Simulation summary

(010) Ta2O5 surface (space group Cmmm), 13.0 Å thick; SevenNet-0+D3(BJ) (machine-learned potential); surface formation energy 0.85 J/m2
(10-10) CuAl3 surface (space group P-3m1), 4.8 Å thick; DFT-PBE (remark: doubtful: it includes the strain energy of another functional's geometry); surface formation energy 0.61 J/m2
(001) FeSi-type RuGe surface, 7.2 Å thick; SevenNet-0 (machine-learned potential); surface formation energy 1.18 J/m2
MoSi2C3 (space group Imm2), (010) surface, 14.5 Å film; DFT-PBE; surface formation energy 1.50 J/m2
(001) CoGa2 surface (space group P4/mmm), 22.8 Å thick; DFT-r2SCAN (remark: doubtful: it includes the strain energy of another functional's geometry); surface formation energy 1.30 J/m2
(101) NiIn2 surface (space group I4/mcm), 10.5 Å thick; RPBE (remark: doubtful: it includes the strain energy of another functional's geometry); surface formation energy 0.51 J/m2
(010) MgCd3O4 surface (space group Cm), 7.1 Å thick; DFT (LDA) (remark: doubtful: it includes the strain energy of another functional's geometry); surface formation energy 1.03 J/m2
wurtzite ZnO (space group P63mc), (10-10) surface, 5.7 Å film; DFT (LDA); surface formation energy 1.34 J/m2
(100) KLaTi2O6 surface (space group I-42m), 11.1 Å thick; DFT-PBE; surface formation energy 0.74 J/m2
RuSn2 (space group I4/mcm), (101) surface, 10.6 Å film; PET-OMat-S (machine-learned potential); surface formation energy 0.89 J/m2
(110) zinc blende ZnTe surface, 4.4 Å thick; MACE-MPA-0+D3(BJ) (machine-learned potential); surface formation energy 0.37 J/m2 [lab value: surface energy = 0.56 J/m² ((110) face, fracture energy, fracture experiments)]
hexagonal La2O3 (space group P-3m1), (0001) surface, 12.4 Å film; revPBE (remark: doubtful: it includes the strain energy of another functional's geometry); surface formation energy 0.59 J/m2
(100) TaWSi4 surface (space group Cmmm), 9.1 Å thick; DFT-PBE (remark: doubtful: it includes the strain energy of another functional's geometry); surface formation energy 2.21 J/m2
(10-10) Zr2NbN3 surface (space group P-3m1), 5.6 Å thick; DFT-PBE; surface formation energy 2.25 J/m2
(10-10) Sn3SeTe2 surface (space group P-3m1), 15.1 Å thick; DFT-r2SCAN (remark: doubtful: it includes the strain energy of another functional's geometry); surface formation energy 0.26 J/m2
(010) In3AsSb2 surface (space group Imm2), 13.5 Å thick; PBE+D4 (remark: doubtful: it includes the strain energy of another functional's geometry); surface formation energy 0.54 J/m2
(010) NbW3 surface (space group Cmmm), 6.7 Å thick; DFT-PBEsol; surface formation energy 3.42 J/m2
L12 Ag3Au (space group Pm-3m), (111) surface, 9.6 Å film; EAM (force field); surface formation energy 0.94 J/m2
(010) Fe2Co surface (space group Fmmm), 9.9 Å thick; MEAM (force field); surface formation energy 2.27 J/m2
(010) 2-MnP4 surface, 5.4 Å thick; DFT-PBEsol (remark: doubtful); surface formation energy 1.15 J/m2
(100) β-Ga2O3 surface (space group C2/m), 18.2 Å thick; PBE+D4 (remark: doubtful: it includes the strain energy of another functional's geometry); surface formation energy 0.87 J/m2
(110) TiVGe4 surface (space group F222), 8.6 Å thick; rSCAN (remark: doubtful: it includes the strain energy of another functional's geometry); surface formation energy 1.47 J/m2
ZrSiO4 (space group I-4m2), (100) surface, 9.3 Å film; RPBE (remark: doubtful: it includes the strain energy of another functional's geometry); surface formation energy 0.51 J/m2
(11-20) WC-type NbN surface, 5.9 Å thick; DFT-PBE (remark: doubtful: it includes the strain energy of another functional's geometry); surface formation energy 2.84 J/m2